Computed values

a-SiO2 with a surface OH coverage of 4.1 per nm², reaction O-H* + Hf(MeCp)2Me(OMe) → O-Hf(MeCp)2Me* + MeOH (Hf(MeCp)2Me(OMe) = methoxo(methyl)bis(methylcyclopentadienyl)hafnium), 1.45 nm² supercell; r2SCAN+rVV10 (remark: one patch of a glass that a learned potential made; the reference surface relaxed to a lower form; the slab has a lower form); length of the new Hf-O bond in the product: 2.07 angstrom